Simulation summary

r²SCAN+rVV10 run on tetragonal-phase (P4mm) BaTiO3(001) with RuO2-terminated SrRuO3(001) top and bottom contacts shorted together, 25 cation planes thick, ending in BaO, cubic perovskite SrRuO3 strained to fit the film, abrupt single-domain model, planes counted from the interface that the polarization points away from (remark: not checked against measurements) finished: N(EF) in cation plane 25 = 0.025 per eV per cation